At the LDA level, In7NP6 (I-4m2) (remark: doubtful: it includes the strain energy of another functional's geometry) shows a formation enthalpy of -0.15 eV per atom. At the SCAN level, NbNi<sub>2</sub>Ga (P4/mmm) shows a formation enthalpy of -0.31 eV per atom. At the GGA-PBEsol level, GaAlB<sub>2</sub>N<sub>4</sub> (Amm2) shows a formation enthalpy of -0.88 eV per atom. At the r²SCAN level, Cu3BiSe4 (I-42m) shows a formation enthalpy of -0.23 eV per atom.